* zinc-blende GaN in F-43m, -2% biaxial strain in the (110) plane: r²SCAN energy relative to the unstrained structure 12.74 meV/atom, mean in-plane normal stress in the tension-positive convention -8.842 GPa